mercury monobromide (HgBr) (#139), uniaxial strain ∥ [100]: -0.8% by rev-vdW-DF2 (remark: doubtful) → hole mass (harmonic mean over directions) 0.650 m_e
InKLi2F6 (#225) by r²SCAN → hole mass (harmonic mean over directions) 1.974 m_e
boron nitride (BN) (#194), (0001) biaxial strain, ε = -0.5% by vdW-DF-C09 (remark: doubtful) → hole mass (harmonic mean over directions) 1.093 m_e
21R-carborundum (#160), (0001) biaxial strain, ε = -2% by GFN1-xTB (tight binding) → hole mass (harmonic mean over directions) 1.023 m_e, energy relative to the unstrained cell 14.38 meV/atom, mean in-plane stress, positive in tension -10.52 GPa [experimental value: unstrained SiC (phase not stated): hole mass 1 m_e]
NbOBr3 (C2/m) by r²SCAN+D3(BJ) (remark: doubtful) → hole mass (harmonic mean over directions) 1.017 m_e
AlGaCu2O4 (#164) by PBEsol (remark: doubtful) → hole mass (harmonic mean over directions) 4.045 m_e
LS2 (Li2Si2O5) (#37) by WC (remark: doubtful) → hole mass (harmonic mean over directions) 3.654 m_e
bismuth selenide bromide (BiSeBr) (#62) by r²SCAN+D3(BJ) → hole mass (harmonic mean over directions) 0.882 m_e